{"formula": "monoclinic YSc2InN4", "sg": "C2/m", "case": "cadmium substituting for yttrium, 1-in-4 replacement", "xc": "DFT (r2SCAN)", "length of lattice vector a [Å]": 10.39, "b-axis length [Å]": 4.629, "lattice constant c [Å]": 9.240, "average distance from the dopant site to its 6 nearest neighbors [Å]": 2.382, "change in average atomic volume [%]": -0.852}
{"formula": "Hf5MnFe4", "sg": "P4/mmm", "xc": "DFT (PBEsol)", "total magnetic moment per atom [μB per atom]": 0.03}
{"formula": "Ga3Al2P2As3", "sg": "Cm", "case": "neutral As vacancy (next to 3 Al and 1 Ga), 30-atom cell", "xc": "MS-PBEl", "net spin magnetisation per cell [Bohr magnetons]": 1, "max. atomic spin moment ms [Bohr magnetons]": 0.141}
{"formula": "orthorhombic Cd2GePbAs4", "sg": "Fmm2", "xc": "hybrid DFT (HSE06)", "calculated VBM–CBM gap [eV]": 0.00}
{"formula": "hexagonal MgSn5", "sg": "P-62m", "case": "(10-10) face, slab thickness = 4.9 Å", "xc": "DFT (PBEsol)", "remark": "doubtful", "electronic density of states near the Fermi level (within about 0.2 eV) [states/eV per atom]": 0.760}
{"formula": "LaAg2Si2", "sg": "I4/mmm", "case": "(100) surface, 6.4 Å film", "xc": "DFT (r2SCAN)", "surface formation energy [J/m2]": 1.38}
{"formula": "cubic cobalt metal", "sg": "Fm-3m", "case": "(110) face, slab thickness = 3.7 Å", "xc": "DFT (PBEsol)", "mean NN distance [Å]": 2.300, "separation of the film's two opposite outermost atomic planes [Å]": 2.250, "minimum atomic pair distance r_min [Å]": 2.250}
{"formula": "AuCu3", "sg": "P63/mmc", "case": "neutral Cu-on-Au antisite, 24-atom cell, Au-rich", "xc": "SCAN", "remark": "doubtful: it includes the strain energy of another functional's geometry", "energy of formation [eV]": 0.72}
{"formula": "hexagonal TiCu2Al", "sg": "P63/mmc", "case": "neutral titanium-on-aluminum antisite, 32-atom host supercell", "xc": "DFT (r2SCAN)", "mean outward relaxation of the nearest neighbours around the defect [Å]": 0.015, "maximum host-atom displacement [Å]": 0.042}
{"formula": "AgZn2GaS4", "sg": "I-42m", "case": "(100) surface, 11.0 Å film", "xc": "hybrid DFT (HSE06)", "calculated VBM–CBM gap [eV]": 2.38}
{"formula": "triclinic ZnIn3AsTe4", "sg": "P1", "case": "cadmium substituting for zinc, 1-in-4 replacement", "xc": "hybrid DFT (HSE06)", "calculated largest eigenvalue gap in the neighborhood of the Fermi level [eV]": 1.458, "calculated ε(lowest unoccupied) − ε(highest occupied) [eV]": 1.458}
{"formula": "Mn3Cu4Ge2", "sg": "P-62m", "case": "(10-10) surface, 12.0 Å film", "xc": "PBEsol+DMFT", "highest long-lived on-site d-electron moment in the paramagnetic (PM) phase [Bohr magnetons]": 3.744, "max. instantaneous d moment [Bohr magnetons]": 3.845}
{"formula": "tetragonal Hf4NiAl", "sg": "I422", "case": "gallium substituting for aluminum, 1-in-4 replacement", "xc": "DFT (r2SCAN)", "electronic density of states near the Fermi level (within about 0.4 eV) [states/eV per atom]": 1.046}
{"formula": "monoclinic TaWMoSe6", "sg": "Cm", "case": "nanosheet, 1-layer slab", "xc": "rVV10", "electronic density of states near the Fermi level (within about 0.2 eV) [states/eV per atom]": 0.515}
{"formula": "tetragonal AgCuSn", "sg": "I4/mmm", "xc": "DFT (PBEsol)", "lowest zone-center optical phonon frequency (negative if imaginary) [cm^-1]": 66.28}
{"formula": "tetragonal CaHfAg2Sb4", "sg": "P4mm", "case": "neutral calcium interstitial, 32 atoms per supercell, pure elements as reference", "xc": "r2SCAN+D3(BJ)-ATM", "remark": "doubtful: it includes the strain energy of another functional's geometry", "energy of formation [eV]": 0.90}
{"formula": "orthorhombic HfRuSi", "sg": "Pnma", "xc": "BLYP", "electronic density of states near the Fermi level (within about 0.4 eV) [states/eV per atom]": 0.460}
{"formula": "La2Ni4P3", "sg": "I-4m2", "case": "neutral La interstitial, 36-atom cell", "xc": "DFT (r2SCAN)", "maximum host-atom displacement [Å]": 1.498}
{"formula": "orthorhombic cobalt monogermanide", "sg": "Pnma", "case": "(100) face, slab thickness = 13.4 Å", "xc": "DFT (PBEsol)", "surface formation energy [J/m2]": 2.59}
{"formula": "orthorhombic ZrNbFe2Co2", "sg": "Imm2", "xc": "mBEEF", "remark": "doubtful: it includes the strain energy of another functional's geometry", "formation energy per atom [eV/atom]": -0.17}
{"formula": "orthorhombic ScAlTa2O8", "sg": "Cmmm", "xc": "MACE-MPA-0 (machine-learned potential)", "K0 [GPa]": 190}
{"formula": "tetragonal BaCaSrFeO6", "sg": "I-4", "xc": "PET-OMat-S (machine-learned potential)", "energy of mixing ΔE_mix (reference states: Ba2SrFeO6 and Ca2SrFeO6, both in space group I4/m) [meV per atom]": 24.35}
{"formula": "orthorhombic Fe3Ga2Si4", "sg": "Cmcm", "xc": "DFT (LDA)", "electronic density of states near the Fermi level (within about 0.4 eV) [states/eV per atom]": 0.354}
{"formula": "tetragonal Ba2AgZn4Ge3", "sg": "P-4m2", "xc": "DFT (r2SCAN)", "length of lattice vector a [Å]": 4.537, "lattice constant c [Å]": 10.59}